First-principles data

Si dangling bond (backed by two O and one Si) with added OH near the interface of SiO2 on Si(001) (model 2), d_int = 0.9 Å (in a-SiO2, from interface #1) / HSE06 (remark: one site in one model; the defect moves or rebonds away from this site; the site was built around H, so may be tight; a lower structure may be missing; not checked against measurements) / passivation ΔE referenced to molecular O2 and H2, midgap Fermi level of Si, negative if exothermic: -3.79 eV / passivation reaction energy ΔE_r (products minus reactants, H2O source, 1/2 H2 by-product, E_F at mid-gap of Si): -1.18 eV
bare Mo(110), one impact of a neutral 25 eV He atom, incident along the normal, aimed at a point 0.1 Å from the highest Mo atom, on a line that passes 0.10 Å from Mo at the top and 1.47 Å from Mo 2.1 Å below the top, slab at 0 K, at the moment of the greatest force on the projectile / r²SCAN (remark: not checked against measurements; one trajectory, not a mean) / relative potential energy (reference: substrate at rest, projectile far from the surface): 23.86 eV
Mo3Si in Pm-3n, interstitial chromium atom (Cr(i)) / r²SCAN / Bader charge on Cr: 0.05 e / local magnetic moment on Cr: 0 μB / trace of the relaxation volume tensor: 18.4 Å³ / minimum Cr-Mo distance: 2.20 Å / minimum Cr-Si distance: 2.31 Å
AlN, zirconium–titanium defect pair (ZrAl–TiAl), ground-state structure at each charge state q / DD-r2SCAN (remark: not checked against measurements) / (+1/0) defect level above the top of the valence band: 4.64 eV / dε(+1/0)/dP, referenced to the VBM: 6 meV/GPa / pressure coefficient of the (+1/0) transition level relative to the conduction band, as depth below the CBM: 38 meV/GPa